Within transition-state theory on HSE06-D3(BJ)//r²SCAN+rVV10, the reaction GeH3SiH3(g) → GeH3* + SiH3* (dissociative adsorption) at neighbouring atoms of two dimers in one row (bare Si and bare Si) on 2×1-reconstructed Si(001), otherwise H-terminated (2.36 nm² cell) (remark: r2SCAN+rVV10 missed its lab check on barriers) is found to have a base-10 logarithm of the per-site rate (s⁻¹, per free site) of barrier crossing from the gas at 1 Torr and 400 °C of 3.8, a base-10 logarithm of the per-site rate (s⁻¹, per free site) of barrier crossing from the gas at 1 Torr and 600 °C of 3.2, a base-10 logarithm of the per-site rate (s⁻¹, per free site) of barrier crossing from the gas at 1 Torr and 800 °C of 2.9, a base-10 logarithm of the per-site rate (s⁻¹, per free site) of barrier crossing from the gas at 1 Torr and 1000 °C of 2.7, a base-10 logarithm of the rate constant (s⁻¹) at 400 °C, with the adsorbed state as the initial state of 10.6 and a base-10 logarithm of the rate constant (s⁻¹) at 600 °C, with the adsorbed state as the initial state of 11.0.
Within transition-state theory on rev-vdW-DF2//r²SCAN+rVV10, the etch step (*NH)SiF(CH3)2 + HF(g) → *NH2 + SiF2(CH3)2(g) (HF breaking the last Si-N back bond) on α-cristobalite SiO2(101) with 4.9 single silanols per nm² (1.63 nm² cell) (remark: r2SCAN+rVV10 missed its lab check on barriers) is found to have a log10 reaction rate (s⁻¹ per free site, from gas, 1 Torr, 25 °C) of 0.4, a log10 reaction rate (s⁻¹ per free site, from gas, 1 Torr, 250 °C) of 1.4, a log10 reaction rate (s⁻¹ per free site, from gas, 1 Torr, 600 °C) of 2.0, a log10 of the forward rate constant (s⁻¹) at 25 °C, starting from the adsorbed reactant of 4.4, a log10 of the forward rate constant (s⁻¹) at 250 °C, starting from the adsorbed reactant of 7.7 and a log10 of the forward rate constant (s⁻¹) at 600 °C, starting from the adsorbed reactant of 9.4.
Within transition-state theory on rev-vdW-DF2//r²SCAN+rVV10, the reaction Si2H6(g) + Cl* → SiH3* + SiH3Cl(g) (exchange with a surface group; the two bonds swap partners) at a surface Ge atom on Cl-covered Ge(001)-2×1 (2.56 nm² cell) (remark: not checked against measurements) is found to have a base-10 logarithm of the per-site rate (s⁻¹, per free site) of barrier crossing from the gas at 1 Torr and 300 °C of -13.0, a base-10 logarithm of the per-site rate (s⁻¹, per free site) of barrier crossing from the gas at 1 Torr and 400 °C of -10.8, a base-10 logarithm of the per-site rate (s⁻¹, per free site) of barrier crossing from the gas at 1 Torr and 500 °C of -9.1, a base-10 logarithm of the rate constant (s⁻¹) at 300 °C, with the adsorbed state as the initial state of -4.4 and a base-10 logarithm of the rate constant (s⁻¹) at 400 °C, with the adsorbed state as the initial state of -2.1.